With hybrid DFT (HSE06), we obtain for Ga on As's site next to Te on As's site in zinc-blende GaAs (space group F-43m) (in its lowest form at each charge) (remark: the spin is unsure; it may have changed its form) a change in formation energy at -2% biaxial strain in the (001) plane in the most favourable orientation (charge +1, Fermi level at the valence band top) of 162 meV.